DFT (r2SCAN) predicts that a free-standing [100] nanowire (d = 2.14 nm) of nickel monoaluminide (NiAl) (#221) (wire stoichiometry Al44Ni44, 88 atoms in the 1D unit cell) has an average bond length change upon relaxation from the ideal cut of -0.5 % and a maximum internuclear distance across the wire of 20.6 Å.

DFT (r2SCAN) predicts that a free-standing [2-1-10] nanowire (d = 1.21 nm) of molybdenum phosphide (MoP) (#187) (wire stoichiometry Mo13P13, 26 atoms in the 1D unit cell) (remark: magnetic here, unlike the bulk, perhaps spuriously) has an average bond length change upon relaxation from the ideal cut of -0.8 % and a maximum internuclear distance across the wire of 11.5 Å.

DFT-PBEsol predicts that a free-standing [110] nanowire (d = 0.46 nm) of cobalt (Co) (#225) (4 atoms per unit cell) has an average bond length change upon relaxation from the ideal cut of -3.8 % and a maximum internuclear distance across the wire of 3.2 Å.

DFT (r2SCAN) gives a free-standing [110] nanowire (d = 1.21 nm) of titanium nitride (TiN) (#225) (wire stoichiometry Ti18N18, 36 atoms in the 1D unit cell) (remark: magnetic here, unlike the bulk, perhaps spuriously) an average bond length change upon relaxation from the ideal cut of -1.4 % and a maximum internuclear distance across the wire of 11.0 Å.

DFT (r2SCAN) predicts that a free-standing [111] nanowire (d = 0.94 nm) of tungsten (W) (#229) (12 atoms per unit cell) has an average bond length change upon relaxation from the ideal cut of -2.5 % and a maximum internuclear distance across the wire of 7.4 Å.

DFT-PBEsol predicts that a free-standing [110] nanowire (d = 0.74 nm) of platinum (Pt) (#225) (8 atoms per unit cell) has an average bond length change upon relaxation from the ideal cut of -1.6 % and a maximum internuclear distance across the wire of 5.6 Å.

DFT (r2SCAN) gives a free-standing [10-10] nanowire (d = 0.48 nm) of osmium (Os) (#194) (6 atoms per unit cell) (remark: magnetic here, unlike the bulk, perhaps spuriously) an average bond length change upon relaxation from the ideal cut of -5.4 % and a maximum internuclear distance across the wire of 3.2 Å.

DFT (r2SCAN) gives a free-standing [001] nanowire (d = 0.64 nm) of dinickel silicide (Ni2Si) (#62) (wire stoichiometry Ni14Si7, 21 atoms in the 1D unit cell) an average bond length change upon relaxation from the ideal cut of -2.6 % and a maximum internuclear distance across the wire of 5.1 Å.

DFT (r2SCAN) predicts that a free-standing 1.03 nm diameter [001] nanowire of WSi2 (I4/mmm) (48 atoms per repeat, as W16Si32) has an average bond length change upon relaxation from the ideal cut of -1.1 % and a maximum internuclear distance across the wire of 9.6 Å.

DFT (r2SCAN) predicts that a free-standing 1.22 nm diameter [0001] nanowire of Ru (P63/mmc) (37 atoms per repeat) (remark: magnetic here, unlike the bulk, perhaps spuriously) has an average bond length change upon relaxation from the ideal cut of -1.3 % and a maximum internuclear distance across the wire of 10.7 Å.

DFT (r2SCAN) predicts that a free-standing [100] nanowire (d = 0.46 nm) of tantalum (Ta) (#229) (3 atoms per unit cell) (remark: magnetic here, unlike the bulk, perhaps spuriously) has an average bond length change upon relaxation from the ideal cut of -7.1 % and a maximum internuclear distance across the wire of 2.4 Å.

DFT (r2SCAN) gives a free-standing [110] nanowire (d = 1.65 nm) of molybdenum disilicide (MoSi2) (#139) (wire stoichiometry Mo24Si48, 72 atoms in the 1D unit cell) an average bond length change upon relaxation from the ideal cut of -0.8 % and a maximum internuclear distance across the wire of 15.6 Å.

DFT (r2SCAN) predicts that a free-standing [001] nanowire (d = 0.62 nm) of platinum silicide (PtSi) (#62) (wire stoichiometry Pt6Si6, 12 atoms in the 1D unit cell) (remark: partly reconstructed from the ideal cut) has an average bond length change upon relaxation from the ideal cut of -0.8 % and a maximum internuclear distance across the wire of 5.6 Å.